Simulation summary

| formula | space group | theory | result |
|---|---|---|---|
| Tl2PdCl4 | P4/mmm | r2SCAN+rVV10 shifted to the HSE06 gap | long-wavelength refractive index 2.00; electronic dielectric constant 3.99; n(589 nm) 2.06; long-wavelength birefringence 0.135; birefringence value (Δn) at λ = 589 nm 0.160; E_onset (direct absorption, α = 1/μm) 3.83 eV |
| Ba₄Mn₂O₇ | Cmce | r2SCAN+U shifted to the HSE06 gap | long-wavelength refractive index 2.11; electronic dielectric constant 4.47; n(589 nm) 2.21; long-wavelength birefringence 0.041; birefringence value (Δn) at λ = 589 nm 0.022; Abbe number 13 |
| CdGa2I6 | R3 | r2SCAN+rVV10 shifted to the HSE06 gap | long-wavelength refractive index 2.26; electronic dielectric constant 5.10; n(589 nm) 2.41; long-wavelength birefringence 0.105; birefringence value (Δn) at λ = 589 nm 0.098; E_onset (direct absorption, α = 1/μm) 3.09 eV |
| Rb₂Tl₂SnCl₆ | C2/m | r2SCAN+rVV10 shifted to the HSE06 gap | long-wavelength refractive index 1.88; electronic dielectric constant 3.54; n(589 nm) 1.95; long-wavelength birefringence 0.047; birefringence value (Δn) at λ = 589 nm 0.071; Abbe number 16 |
| PtS₂ | Fd3̄m | r2SCAN shifted to the HSE06 gap | long-wavelength refractive index 3.24; electronic dielectric constant 10.5; n(589 nm) 4.00; E_onset (direct absorption, α = 1/μm) 2.20 eV; calculated onset energy in excess of the band gap Eg 0.09 eV; E_onset (direct absorption, α = 10/μm) 2.45 eV |
| Rb₂RuBr₄Cl₂ | C2/m | r2SCAN+rVV10 shifted to the HSE06 gap | long-wavelength refractive index 2.07; electronic dielectric constant 4.28; n(589 nm) 2.26; long-wavelength birefringence 0.048; birefringence value (Δn) at λ = 589 nm 0.214; E_onset (direct absorption, α = 1/μm) 2.28 eV |
| Tl₂SrMgCl₆ | R3̄ | r2SCAN+rVV10 shifted to the HSE06 gap | long-wavelength refractive index 1.84; electronic dielectric constant 3.40; n(589 nm) 1.88; long-wavelength birefringence 0.019; birefringence value (Δn) at λ = 589 nm 0.020; Abbe number 30 |
| Fr₂TlScBr₆ | Fm3̄m | r2SCAN+rVV10 shifted to the HSE06 gap | long-wavelength refractive index 1.89; electronic dielectric constant 3.56; n(589 nm) 1.94; Abbe number 21; E_onset (direct absorption, α = 1/μm) 4.15 eV; calculated onset energy in excess of the band gap Eg 0.18 eV |
| Ba₃Al₂F₁₂ | Pnnm | r2SCAN shifted to the HSE06 gap | long-wavelength refractive index 1.50; electronic dielectric constant 2.24; n(589 nm) 1.50; long-wavelength birefringence 0.004; birefringence value (Δn) at λ = 589 nm 0.004; Abbe number 110 |
| Rb2CaThS4 | P2/m | r2SCAN+rVV10 shifted to the HSE06 gap | long-wavelength refractive index 2.10; electronic dielectric constant 4.40; n(589 nm) 2.19; long-wavelength birefringence 0.090; birefringence value (Δn) at λ = 589 nm 0.110; Abbe number 16 |
| HgGaAlS₄ | I4̄ | r2SCAN shifted to the HSE06 gap | long-wavelength refractive index 2.35; electronic dielectric constant 5.53; n(589 nm) 2.48; long-wavelength birefringence 0.060; birefringence value (Δn) at λ = 589 nm 0.070; Abbe number 13 |
| Ag₂S₃ | Fdd2 | r2SCAN+rVV10 shifted to the HSE06 gap | long-wavelength refractive index 2.59; electronic dielectric constant 6.71; n(589 nm) 2.88; long-wavelength birefringence 0.401; birefringence value (Δn) at λ = 589 nm 0.525; E_onset (direct absorption, α = 1/μm) 1.78 eV |
| CsKS₃ | Cmc2₁ | r2SCAN+rVV10 shifted to the HSE06 gap | long-wavelength refractive index 1.98; electronic dielectric constant 3.92; n(589 nm) 2.07; long-wavelength birefringence 0.311; birefringence value (Δn) at λ = 589 nm 0.372; E_onset (direct absorption, α = 1/μm) 2.69 eV |
| CaCuSbSe3 | P21/m | r2SCAN shifted to the HSE06 gap | long-wavelength refractive index 3.20; electronic dielectric constant 10.2; n(589 nm) 3.96; long-wavelength birefringence 0.079; birefringence value (Δn) at λ = 589 nm 0.323; E_onset (direct absorption, α = 1/μm) 1.86 eV |
| LiCuGa₂Se₄ | I4̄2m | r2SCAN shifted to the HSE06 gap | long-wavelength refractive index 2.58; electronic dielectric constant 6.63; n(589 nm) 2.86; long-wavelength birefringence 0.090; birefringence value (Δn) at λ = 589 nm 0.270; E_onset (direct absorption, α = 1/μm) 1.65 eV |
| MnSi(BO₃)₂ | R3̄ | r2SCAN+U shifted to the HSE06 gap | long-wavelength refractive index 1.75; electronic dielectric constant 3.05; n(589 nm) 1.76; long-wavelength birefringence 0.067; birefringence value (Δn) at λ = 589 nm 0.069; Abbe number 75 |
| Ba2InSbTe5 | Pnma | r2SCAN+rVV10 shifted to the HSE06 gap | long-wavelength refractive index 3.22; electronic dielectric constant 10.4; n(589 nm) 3.88; long-wavelength birefringence 0.439; birefringence value (Δn) at λ = 589 nm 0.842; E_onset (direct absorption, α = 1/μm) 1.57 eV |
| PtTiS₄ | P2/m | r2SCAN+rVV10 shifted to the HSE06 gap | long-wavelength refractive index 3.68; electronic dielectric constant 13.6; n(589 nm) 3.31; long-wavelength birefringence 0.882; birefringence value (Δn) at λ = 589 nm 1.247; E_onset (direct absorption, α = 1/μm) 1.35 eV |
| MnTc₂O₈ | C2/m | r2SCAN+rVV10 shifted to the HSE06 gap | long-wavelength refractive index 2.29; electronic dielectric constant 5.25; n(589 nm) 2.48; long-wavelength birefringence 0.189; birefringence value (Δn) at λ = 589 nm 0.398; E_onset (direct absorption, α = 1/μm) 2.58 eV |
| Li3Ce2US6 | C2/m | r2SCAN shifted to the HSE06 gap | long-wavelength refractive index 2.75; electronic dielectric constant 7.55; n(589 nm) 2.17; long-wavelength birefringence 0.605; birefringence value (Δn) at λ = 589 nm 0.350; E_onset (direct absorption, α = 1/μm) 0.96 eV |
| TiSnO₄ | I4₁md | r2SCAN shifted to the HSE06 gap | long-wavelength refractive index 2.17; electronic dielectric constant 4.73; n(589 nm) 2.25; long-wavelength birefringence 0.144; birefringence value (Δn) at λ = 589 nm 0.152; Abbe number 22 |
| FrAuS₂ | Cmcm | r2SCAN+rVV10 shifted to the HSE06 gap | long-wavelength refractive index 2.14; electronic dielectric constant 4.60; n(589 nm) 2.33; long-wavelength birefringence 0.726; birefringence value (Δn) at λ = 589 nm 0.984; E_onset (direct absorption, α = 1/μm) 2.72 eV |
| LiNpSeS | R3m | r2SCAN shifted to the HSE06 gap | long-wavelength refractive index 2.73; electronic dielectric constant 7.45; n(589 nm) 2.50; long-wavelength birefringence 0.640; birefringence value (Δn) at λ = 589 nm 0.414; E_onset (direct absorption, α = 1/μm) 1.42 eV |
| FrRb₂I₃ | P3̄m1 | r2SCAN+rVV10 shifted to the HSE06 gap | long-wavelength refractive index 1.71; electronic dielectric constant 2.92; n(589 nm) 1.75; long-wavelength birefringence 0.004; birefringence value (Δn) at λ = 589 nm 0.005; Abbe number 27 |
| Tl₂PbSiTe₄ | I4̄2m | r2SCAN shifted to the HSE06 gap+SOC | long-wavelength refractive index 3.64; electronic dielectric constant 13.3; n(589 nm) 4.21; long-wavelength birefringence 0.398; birefringence value (Δn) at λ = 589 nm 0.674; E_onset (direct absorption, α = 1/μm) 0.88 eV |
| GeP | Cmc2₁ | r2SCAN+rVV10 shifted to the HSE06 gap | long-wavelength refractive index 3.22; electronic dielectric constant 10.3; n(589 nm) 3.70; long-wavelength birefringence 0.085; birefringence value (Δn) at λ = 589 nm 0.113; E_onset (direct absorption, α = 1/μm) 2.07 eV |
| Mn₂AsPO₇ | Cm | r2SCAN+U shifted to the HSE06 gap | long-wavelength refractive index 1.75; electronic dielectric constant 3.05; n(589 nm) 1.77; long-wavelength birefringence 0.027; birefringence value (Δn) at λ = 589 nm 0.029; Abbe number 49 |
| CuMnGaS4 | P4122 | r2SCAN shifted to the HSE06 gap | long-wavelength refractive index 3.82; electronic dielectric constant 14.6; n(589 nm) 3.24; long-wavelength birefringence 0.085; birefringence value (Δn) at λ = 589 nm 0.086; E_onset (direct absorption, α = 1/μm) 1.04 eV |
| Rb₄Mo₅O₁₅(SeO₃)₂·2H₂O | C2 | r2SCAN shifted to the HSE06 gap | long-wavelength refractive index 1.89; electronic dielectric constant 3.57; n(589 nm) 1.94; long-wavelength birefringence 0.064; birefringence value (Δn) at λ = 589 nm 0.067; Abbe number 24 |
| TlCaSbI6 | P312 | r2SCAN+rVV10 shifted to the HSE06 gap | long-wavelength refractive index 2.36; electronic dielectric constant 5.55; n(589 nm) 2.61; long-wavelength birefringence 0.000; birefringence value (Δn) at λ = 589 nm 0.002; E_onset (direct absorption, α = 1/μm) 2.83 eV |
| CaPuGe2O7 | C2 | r2SCAN shifted to the HSE06 gap | long-wavelength refractive index 1.79; electronic dielectric constant 3.20; n(589 nm) 1.82; long-wavelength birefringence 0.046; birefringence value (Δn) at λ = 589 nm 0.051; Abbe number 39 |
| C₁₀H₃₀N₄NiO₆ | P1̄ | r2SCAN+rVV10 shifted to the HSE06 gap | long-wavelength refractive index 1.57; electronic dielectric constant 2.46; n(589 nm) 1.58; long-wavelength birefringence 0.076; birefringence value (Δn) at λ = 589 nm 0.080; Abbe number 63 |